First-principles data

Calculations on WCo4NiSi9 (space group R3m, #160) (-2.4% axial strain in the [1-100] direction) with r2SCAN yield a calculated band gap of 0.00 eV.
Calculations on C6H14N2Te10 (space group P-1, #2) (-1.6% axial strain in the [100] direction) with HSE06+D3(BJ) yield a calculated band gap of 1.24 eV.
Calculations on GaAlN2 (space group Cm, #8) (+1.5% (100) biaxial strain) with LDA yield a calculated band gap of 2.85 eV.
Calculations on C5H5F3GaN (space group P21/c, #14) with HSE06+D3(BJ) yield a calculated band gap of 4.79 eV.
With optB86b-vdW, we obtain for PuIr2Si2 (space group P4/nmm) (+2.25% uniaxial strain along [110]) (remark: not the ground state) a calculated band gap of 0.00 eV.
Calculations on Pd2CoSn4 (space group C2/m, #12) (+3% (001) biaxial strain) with LDA yield a calculated band gap of 0.00 eV.
With vdW-DF-C09, we obtain for Sn2Si2CGe3 (space group Cmm2, #35) (shear strain of +1.5% between the [001] and [010] directions) a calculated band gap of 0.00 eV.
Calculations on C3H7PO2 (space group P-1, #2) (at 4 gigapascals) with LDA yield a calculated band gap of 3.77 eV.
With HSE06, we obtain for Ta4IrCu3 (space group Pmmm) (+2.25% uniaxial strain along [010], other dimensions held) a calculated band gap of 0.00 eV.
With HSE06+D3(BJ), we obtain for Sn5SSe5Te4 (space group P3m1, #156) (+2% (0001) biaxial strain) a calculated band gap of 0.00 eV.
With HSE06, we obtain for HfVNi4 (space group Pmmn, #59) (using the VMoNi4 cell parameters) a calculated band gap of 0.00 eV.
Calculations on CH3SiNO (space group Pnma, #62) (at 6 gigapascals) with GW (G₀W₀@HSE06) yield a calculated band gap of 8.69 eV.